crystal	space group	case	theory	remark	result
extra O atom at an interstitial site near the amorphous Hf₀.₅Zr₀.₅O₂/amorphous SiO₂ interface	-	within amorphous Hf₀.₅Zr₀.₅O₂, 1.2 Å off interface 1, attached to 3 Zr in charge state q = +1, to 3 Zr in charge state q = -2	HISS	one site in one model; the glass itself may hold the carrier; includes a wider rearrangement of the stack; the defect moves or rebonds away from this site; not converged with the cell's size; the same calculation in HSE06 missed its lab check	transition level above valence band of amorphous Hf0.5Zr0.5O2 (+1/0) 0.56 eV
ZrSiO4	I41/amd	vacancy of O next to a vacancy of Zr, charge 0, atom: O with 1 O at 1.49 Å, 1 Si at 1.71 Å and 1 Zr at 2.41 Å, 2.2 Å from the defect	r2SCAN ΔSCF	such values missed their lab check	core-level O 1s binding-energy shift (relative to the perfect crystal) 2.25 eV; initial-state part of the O 1s shift (relative to the perfect crystal) 2.42 eV; final-state (screening) part of the O 1s shift (relative to the perfect crystal) -0.17 eV
surface step Si₃H₈* + Br* → SiH₃SiH₂SiH₂* + HBr* on the Si-terminated NbSi₂(101̄2) surface carrying 6.5 preadsorbed Br per nm²	-	A = 1.53 nm²	RPBE//rev-vdW-DF2	the surface itself rearranges; the layer rearranges into a higher form than its reference, and a lower one may exist; only an estimate, as no saddle converged; it binds differently on the clean surface; the clean surface's value is doubtful	energy of the transition state less that on the clean surface, both relative to the gas 2.71 eV
amorphous SiO2 with 4.1 OH per nm²	-	band of the Si-O stretch of O bonded to Hf and Si (mixed with the symmetric Hf-O stretch of O bonded to Hf and Si; the higher in wavenumber of 2 such; one mode per cell) at the reacting site after the step O-H* + O-HfBr3* → (O)2HfBr2* + HBr (earlier: HfBr4 binds at O-H and loses Br as HBr), 1.5 nm² cell	rev-vdW-DF2	not checked against measurements; one small patch, and a learned potential made the glass; the product may have lower forms	infrared intensity (per cell, field normal to the surface) 250 km/mol
additional germanium atom in the amorphous Zr₂Al₂O₇ matrix	-	q = +1, EF = Eg/2 above the VBM, average of the lowest-energy sites of all cells	PBEsol on r2SCAN geometries	not checked against measurements; a learned potential made the glass; charge or spin leaves the guest in some cells	solution energy (against bulk Ge) 1.94 eV; solution energy (against a free Ge atom) -2.21 eV
heavily carbon-doped BP (F-43m, 2.7×10²¹ dopant atoms/cm³ on 6.25% of the boron sites)	-	periodically doped with neutral impurities, r2SCAN cell parameters from before doping, excluding SOC	TASK on r2SCAN geometries	the same calculation in HSE06 missed its lab check	optical effective mass (undoped host with as many electrons in rigid bands) 0.418 m_e; unscreened plasma energy (undoped host with as many electrons in rigid bands) 2.97 eV
bare anatase TiO2(001)	-	etch step *TiCl2 + HCl(g) → *TiCl2-Cl + H (on 1 O) (HCl splitting its H-Cl bond; once the site has reacted with 2 HCl), 1.28 nm² cell	r2SCAN+rVV10	the reference surface relaxed to a lower form; the surface is metastable, as it has a lower form	Bader charge of the reacting Ti atom at the transition state 2.24 e; Bader charge of the reacting O atom at the transition state -1.15 e; Bader charge of the reacting Cl atom at the transition state -0.48 e; Bader charge of the reacting H atom at the transition state 0.46 e
β-Si₃N₄ (0001) surface without adsorbates	-	F atom (in CF2; bonded to C; one of 2 alike) of reacted CF4 (split into CF2 (on N) and 2 × F (on Si)), coverage 0.67 × 10¹⁴ cm⁻²	r2SCAN ΔSCF on r2SCAN+rVV10 geometries	not checked against measurements; the surface is metastable, as it has a lower form; other products may be lower	core-level F 1s binding-energy shift (relative to F bonded to C in gaseous CF4) -1.77 eV; initial-state part of the F 1s shift (relative to F bonded to C in gaseous CF4) -0.01 eV; final-state (screening) part of the F 1s shift (relative to F bonded to C in gaseous CF4) -1.76 eV